crystal  symmetry  system  functional  remark  result
H⁺ release from [Fe(H2O)6]³⁺ to form [Fe(OH)(H2O)5]²⁺ in aqueous solution  -  -  LC-ωPBE-D3(BJ)/SMD//B3LYP-D4 with no outer waters and a literature proton hydration energy  the same calculation in ωB97M-V/SMD missed its lab check; the method's mean absolute error on like measurements is 4.1 log units  pKa at 25 °C -6.7
non-crystalline Ga2O3  -  O atom (bonded to 3 Ga at 1.81 to 1.94 Å) (the higher in coupling of 2 such), no defects, quench #1  r2SCAN  such values missed their lab check; a learned potential made the glass  quadrupole coupling C_Q of ¹⁷O 5.81 MHz; field-gradient asymmetry η 0.24
amorphous InGaZnO4 of low density (5.24 g/cm³)  -  Zn atom (bonded to 5 O; 3.84 Å from the defect) at an O vacancy (charge +2; the missing O was bonded to 2 In, 1 Ga and 1 Zn; nearest metals Zn at 1.9 Å, Ga at 2.0 Å, In at 2.3 Å, In at 3.1 Å and In at 3.6 Å)  r2SCAN  such values missed their lab check; a learned potential made the glass; includes a lasting rearrangement of the glass  quadrupole coupling C_Q of ⁶⁷Zn 8.2 MHz; field-gradient asymmetry η 0.35
C14 Laves phase Mg2Cu3Si  -  -  PBEsol + Boltzmann transport  the same calculation in r2SCAN missed its lab check  electron mean free path at 295 K, as ρλ over the phonon-limited resistivity (along a) 20.6 nm; electron mean free path at 295 K, as ρλ over the phonon-limited resistivity (along c) 21.7 nm; current-weighted electron mean free path at 295 K (along a) 22.5 nm; current-weighted electron mean free path at 295 K (along c) 22.2 nm
clean AlN(10-10) surface  -  reaction Ge (adatom) + Al (top layer) → Ge (top layer) + Al (adatom) (an adatom's exchange into the top layer), surface supercell of 1.23 nm²  r²SCAN+rVV10  -  lower bound on the transition state's imaginary frequency 92 cm-1
4H-SiC  P63mc  V on Si's site, 4H polytype, quasi-cubic (k) Si site, charge -1, 2 unpaired electrons, no free-carrier scattering, 1e20 defects/cm³, averaged over directions  r²SCAN + T-matrix and Boltzmann transport  this method missed its lab check on dopants that give free carriers; the defect's scattering is probably a little low; leaves out scattering by the defect's spin or reorientation  lattice thermal conductivity at 300 K (free paths limited by boundaries to 20 nm) 25.9 W/(m K); lattice thermal conductivity at 300 K (free paths limited by boundaries to 100 nm) 56.5 W/(m K); lattice thermal conductivity at 300 K (free paths limited by boundaries to 1000 nm) 105 W/(m K)
slab model of the tetragonal Hf0.5Zr0.5O2 (001) surface (P42/nmc, free-standing, 2 cation layers)  -  indices based on a 3.6 × 3.6 × 5.2 Å unit cell, alternating Hf/Zr layers, 2 substitution(s) of 2 F for one O per 26 Å² on each side  HSE06 on r²SCAN+rVV10 geometries  not checked against measurements; the film left that phase as it relaxed, and what it became depends on the search; the k-mesh can miss a band edge  ionisation energy (mean of both faces) 8.90 eV; electron affinity (mean of both faces) 2.83 eV; theoretical band gap (counting any surface states) 6.07 eV
In-Zn-O in the amorphous phase (In:Zn at. ratio 1:3)  -  O atom (bonded to 1 In and 3 Zn; 3.03 Å from the defect) at an O vacancy (charge 0; the missing O was bonded to 2 In and 2 Zn; nearest metals Zn at 1.6 Å, Zn at 1.8 Å, In at 1.9 Å, In at 2.8 Å and Zn at 2.9 Å)  r2SCAN  not checked against measurements; a learned potential made the glass; with the core hole its sign may differ  initial-state O 1s binding-energy shift (relative to its element's mean in the defect-free film) -0.09 eV; initial-state O 1s binding-energy shift (relative to the same atom without the defect) 0.09 eV
ionization of C6H7O7⁻ to its conjugate base C6H6O7²⁻ and H⁺ in aqueous solution  -  ligand, in any protonation state: citrate  r²SCAN-D4/SMD//B3LYP-D4 with no outer waters and a literature proton hydration energy  the same calculation in ωB97M-V/SMD missed its lab check; the method's mean absolute error on like measurements is 3.4 log units  pKa at 25 °C 2.9
gaseous TeHBr  -  -  PBE0-D3(BJ)  -  dipole moment 1.44 D; HOMO energy -6.58 eV; theoretical HOMO-LUMO gap 3.84 eV; zero-point energy 18.2 kJ/mol; standard entropy at 298 K 284 J/(mol K); harmonic wavenumber of the strongest infrared band 2141 cm-1
SiI3N(CH3)2 adsorbed on Si-terminated ZrSi2(021) (axes c < a < b)  -  -  RPBE//rev-vdW-DF2  the same calculation in rev-vdW-DF2 missed its lab check; some starts fell apart, so it may be short-lived  adsorption energy (negative if bound) 0.51 eV; formation energy (against CH4(g), NH3(g), SiH4(g), HI(g) and H2(g)) 0.73 eV
Ru(0001), with a quarter layer of O in hcp hollows (2×2)  -  C atom (bonded to H, 2 C and Ru, and to Ru of the surface) of intact adsorbed (benzene)(1,3-cyclohexadiene)ruthenium, coverage 0.99 per nm²  r²SCAN on r²SCAN+rVV10 geometries  -  Bader charge of C (ground state) -0.23 e; Bader charge of C (with the core hole, counting its charge) -1.20 e; adsorbate's gain of Bader electrons with the core hole (which overstates the charge transfer) 0.51